DFT results

With optB88-vdW, we obtain for Y<sub>2</sub>MoNbSi<sub>2</sub> (space group P-4m2) (remark: doubtful) a formation energy of -0.60 eV per atom.

With r²SCAN, we obtain for Sc<sub>2</sub>InGaN<sub>4</sub> (space group C2/m) a lattice constant a of 10.33 Å, a lattice constant b of 3.187 Å, a lattice constant c of 5.538 Å, a density of 6.118 g/cm³, a mean distance to the nearest neighbour of 2.200 Å and a β of the conventional cell of 100.2 °.

Calculations on SrAgO<sub>2</sub> (space group P4/mmm) with PBEsol yield a density of states within about 0.2 eV of the Fermi level of 0.157 states/eV per atom, a mean Fermi velocity of 8.134 10⁵ m/s, a shear modulus (Hill average) of 53.01 GPa, a Young's modulus (Hill average) of 136.4 GPa, an elastic constant C11 of 283.3 GPa and an elastic constant C12 of 115.7 GPa.

With HSE06, we obtain for WZn2Ga (space group P4/mmm) a bulk modulus of 155 GPa.

Calculations on AuGeP<sub>2</sub> (space group I-42d) with vdW-DF3-opt2 yield a volume of 21.0 Å³ per atom.

With PBEsol, we obtain for Zr<sub>3</sub>PbO<sub>8</sub> (space group C222) a bulk modulus of 163 GPa.

With PBEsol0+SOC, we obtain for Ba<sub>2</sub>SrCaSe<sub>4</sub> (space group Cmmm) a volume of 31.8 Å³ per atom.

Calculations on Zn<sub>4</sub>S<sub>2</sub>SeTe (space group I-42m) with OFR2 yield a theoretical band gap of 1.44 eV.